Simulation summary

| formula | space group | system | method | remark | result |
|---|---|---|---|---|---|
| Ni3TiGe2 | #194 | - | r2SCAN meta-GGA | - | density of states within about 0.4 eV of the Fermi level 0.681 states/eV per atom |
| Cd4Se3Te | #156 | P on the Se site (site 1 of 6), on 1 of 18 sublattice sites | r2SCAN meta-GGA | - | lattice constant a 4.394 Å; lattice constant c 28.90 Å; mean distance from the doped site to its 4 nearest neighbours 2.516 Å; change in volume per atom -0.600 % |
| Cs4RbCuSb2 | R-3m | (10-10) surface, 9.1 Å film | r2SCAN meta-GGA | doubtful: the result may have an error that comes from the set-up or the analysis | electron affinity 1.35 eV |
| Au3Lu | #59 | (100) face, t_film = 7.4 Å | r2SCAN+rVV10 | - | work function 4.26 eV |